First-principles data

tetragonal Er5Au2Sb (space group I4/mcm); r²SCAN; average QTAIM charge of Er 1.36 e; average QTAIM charge of Au -2.31 e; average QTAIM charge of Sb -2.08 e
orthorhombic SrAuAl2 (space group Cmcm); r²SCAN; average QTAIM charge of Sr 1.34 e; average QTAIM charge of Au -2.62 e; average QTAIM charge of Al 0.64 e
monoclinic Sc2Ti4Cu3N3 (space group C2/c); r²SCAN; average QTAIM charge of Sc 1.60 e; average QTAIM charge of Ti 1.46 e; average QTAIM charge of Cu -1.12 e; average QTAIM charge of N -1.89 e
C4H14CdCl2N2O5S (space group P21); r²SCAN+rVV10; average QTAIM charge of N -1.14 e; average QTAIM charge of H 0.29 e; average QTAIM charge of Cd 1.30 e; average QTAIM charge of C 0.28 e; average QTAIM charge of O -1.38 e; average QTAIM charge of S 4.05 e
Hf3ZrN3 (space group I-43m); r²SCAN; average QTAIM charge of Hf 1.65 e; average QTAIM charge of Zr 1.10 e; average QTAIM charge of N -2.01 e
Pd12Cu3Al (space group P4/mmm); r²SCAN; average QTAIM charge of Pd -0.23 e; average QTAIM charge of Cu 0.31 e; average QTAIM charge of Al 1.84 e
tetragonal Rb2AcTa2O7 (space group I4/mmm); r²SCAN; average QTAIM charge of Rb 0.85 e; average QTAIM charge of Ac 2.28 e; average QTAIM charge of Ta 2.76 e; average QTAIM charge of O -1.36 e
Fr4ZnBi2 (space group C2221); r²SCAN+rVV10; average QTAIM charge of Fr 0.66 e; average QTAIM charge of Zn -0.11 e; average QTAIM charge of Bi -1.27 e